DFT results

| Formula | Space group | System | Theory | Remark | Result |
|---|---|---|---|---|---|
| Ag2HgPbTe4 | No. 121 | - | LDA | - | mean density of states in a window of roughly ±0.2 eV centred on E_F 0.240 states/eV per atom |
| dicalcium silicate | No. 55 | - | r2SCAN | - | calculated E_gap 3.95 eV |
| ZnLaCoAl2 | P4/mmm | - | PBEsol+SOC | - | calculated E_gap 0.00 eV |
| rhombohedral barium bismuthate | No. 148 | biaxially strained by +0.75% in the (11-20) plane | HSE03 | doubtful: the cells may differ in a second way, such as a distortion that only some of them made, so their differences needn't come from the stated change | calculated minimum direct energy gap 1.604 eV |